Simulation summary

Calculations on Ba<sub>2</sub>SrRu<sub>3</sub>O<sub>9</sub> (#166) (under an applied pressure of 1.5 GPa) with r2SCAN yield a density of states within about 0.4 eV of the Fermi level of 0.583 states/eV per atom. With r2SCAN+SOC, we obtain for Zr<sub>4</sub>Ta<sub>4</sub>SiGe<sub>3</sub> (#6) (in the unit cell of Zr<sub>4</sub>Mo<sub>4</sub>SiGe<sub>3</sub>) a density of states within about 0.4 eV of the Fermi level of 0.501 states/eV per atom. With PBEsol, we obtain for Co<sub>5</sub>Al<sub>4</sub>Ge (#123) ((100)-layered antiferromagnetic order) a density of states within about 0.4 eV of the Fermi level of 0.633 states/eV per atom, a largest spin moment on one atom of 0.008 μB and an energy relative to the ferromagnetic start of 7.24 meV per Co atom. With HSE06, we obtain for MnHg3Se4 (P-43m) (no spin) a density of states within about 0.4 eV of the Fermi level of 0.251 states/eV per atom. With r2SCAN+SOC, we obtain for Nb<sub>5</sub>Si<sub>3</sub> (pentaniobium trisilicide) (#140) a density of states within about 0.4 eV of the Fermi level of 0.394 states/eV per atom. Calculations on Ti<sub>6</sub>N<sub>6</sub>TeS<sub>2</sub> (#162) with HSE06 yield a density of states within about 0.4 eV of the Fermi level of 0.064 states/eV per atom, a shear modulus (Hill average) of 82.77 GPa, a Young's modulus (Hill average) of 214.1 GPa, an elastic constant C11 of 281.1 GPa, an elastic constant C12 of 139.0 GPa and an elastic constant C13 of 107.9 GPa. With HSE06, we obtain for Zr<sub>4</sub>S<sub>6</sub>SeTe (#156) (in the unit cell of Pt<sub>4</sub>S<sub>6</sub>SeTe) a density of states within about 0.4 eV of the Fermi level of 0.148 states/eV per atom. With r2SCAN, we obtain for MnFe<sub>2</sub>PtNi<sub>2</sub> (#99) (remark: doubtful) a density of states within about 0.4 eV of the Fermi level of 0.599 states/eV per atom and a largest spin moment on one atom of 3.715 μB. With mBEEF, we obtain for TaSe5 (Cmcm) (+1% biaxial strain in the (100) plane) a density of states within about 0.4 eV of the Fermi level of 0.310 states/eV per atom. In experiments on unstrained Ba2YFe3O8 (P4/mmm), the ordered moment is 3.8 μB (for Fe, 10 K, neutron diffraction). With PBEsol, we obtain for Ba<sub>2</sub>YFe<sub>3</sub>O<sub>8</sub> (#123) (-2.25% biaxial strain parallel to (100)) a density of states within about 0.4 eV of the Fermi level of 0.402 states/eV per atom, a spin polarisation near the Fermi level of -52.98 % and a largest spin moment on one atom of 3.115 μB. With HSE06, we obtain for Nb3TiSi2Sn2 (P-3m1) (P-3m1 order with 20% unlike pairs) a density of states within about 0.4 eV of the Fermi level of 0.427 states/eV per atom. Calculations on CrV<sub>2</sub>CN<sub>2</sub> (#69) (+0.5% biaxial strain parallel to (001)) with r2SCAN (remark: doubtful) yield a density of states within about 0.4 eV of the Fermi level of 0.512 states/eV per atom, a largest spin moment on one atom of 1.982 μB, an energy relative to the unstrained cell of 0.795 meV/atom and a mean in-plane stress, positive in tension of 2.600 GPa.